Simulation summary

orthorhombic Ti₃NSe (Cmcm) | r2SCAN | reflectance (450 nm) 52 % | reflectance (550 nm) 56 % | reflectance (633 nm) 57 % | reflectance (650 nm) 57 %
monoclinic Y₂Cu₇In₃ (P2/m) | r2SCAN | mean Bader basin volume (Y) 16.6 Å³ | mean Bader basin volume (Cu) 15.4 Å³ | mean Bader basin volume (In) 21.9 Å³
tetragonal Ba₂CuZn₄Ga₃ (P4̄m2) | r2SCAN | states at the Fermi level per eV per atom of its element (Ba 5d) 0.61 | states at the Fermi level per eV per atom of its element (Cu 3d) 0.074 | states at the Fermi level per eV per atom of its element (Zn 3d) 0.012 | states at the Fermi level per eV per atom of its element (Ga 4s) 0.033 | states at the Fermi level per eV per atom of its element (Ga 4p) 0.61
tetragonal Sc₃Ir₂Ga (P4/mmm) | r2SCAN | mean interband ε2 from 800 to 2500 nm 39